DFT-PBEsol gives Al2BGa2P5 [R3m] (R3m-type order, 29% pairs of dissimilar atoms) a total energy minus that of the R3m configuration in which 43% of pairs are unlike of 1.629 meV/atom.